{"compound": "yttrium scandate", "space_group": "No. 194", "system": "+3% (0001) biaxial strain", "method": "LAK", "V/N [Å³ per atom]": 14.3}
{"compound": "ZnCd2Cl6", "space_group": "No. 12", "system": "-0.8% (010) biaxial strain", "method": "DFT-LDA", "V/N [Å³ per atom]": 21.5}